Calculated properties

Sr3Ti2SnO9 (P-3m1) | r²SCAN | lattice constant a 5.595 Å | unit-cell edge length c 6.863 Å
CsTlO2 (R-3m), neutral Cs vacancy, 28-atom cell | HSE | calculated maximum gap around the Fermi energy 1.526 eV | calculated HOMO-LUMO gap 0.259 eV | total spin magnetic moment of the cell 1 μ_B | maximum local spin moment 0.136 μ_B
Ba2MgCu3As4 (P-4m2), neutral V_Cu (5-fold site), supercell of 30 atoms | r²SCAN | mean outward NN displacement Δr around the defect 0.103 Å | max. displacement of host atoms 0.152 Å
CuGa4AlO8 (F-43m), neutral Al_Ga, pure-element reservoirs, 28-atom supercell | SevenNet-0 (machine-learned potential) | formation energy E_f -2.89 eV
ZrSiP2 (Pm) | GGA-PBEsol | ΔEf -0.86 eV atom⁻¹
Sc2MnC2 (C2/m) | SOGGA (remark: doubtful: it includes the strain energy of another functional's geometry) | ΔEf -0.44 eV atom⁻¹
silicon(IV) oxide (SiO2) (I-42d), Li_Si, 12.5% Li-doped | r²SCAN | lattice constant a 4.937 Å | unit-cell edge length c 7.781 Å | mean distance between the dopant and its 4 nearest neighbours 1.866 Å | volume change per atom 5.981 %
In3Ga3As2Sb4 (P3m1), neutral V_Ga (site 3 of 3), supercell of 36 atoms | PBE0 | maximum local spin moment 0.129 μ_B